According to r²SCAN, hexagonal AgAuZn6 in P-6m2 has a calculated bandgap of 0.00 eV.
At the r²SCAN+rVV10 level, triclinic PdTeCl2 in P-1 shows a calculated bandgap of 1.17 eV.
According to r²SCAN+rVV10, C5H7Cl2NO2 in P21/c has a calculated bandgap of 3.28 eV.
At the HSE level, Sm2ErYP4 in P2/m (remark: 4f levels left out) shows a calculated bandgap of 0.00 eV.
At the HSE level, tetragonal KSn2Br5 in I4/mcm shows a calculated bandgap of 2.98 eV.
According to r²SCAN+rVV10, cubic Sr3BiP in Pm-3m has a calculated bandgap of 0.39 eV.
According to HSE, triclinic TlMnSn2Cl8 in P-1 has a calculated bandgap of 1.40 eV.
At the r²SCAN level, BaMg6In2 in P4/mmm shows a calculated bandgap of 0.00 eV.
According to HSE, rhombohedral CaBi2S4 in R-3m has a calculated bandgap of 1.86 eV.
According to r²SCAN, monoclinic BaIn2ZrF8 in P2/m has a calculated bandgap of 2.44 eV.
At the r²SCAN+rVV10 level, monoclinic Tl2Nb3Br9 in C2/m shows a calculated bandgap of 1.08 eV.
At the HSE level, β-Tl2UO2(TeO3)2 shows a calculated bandgap of 3.28 eV.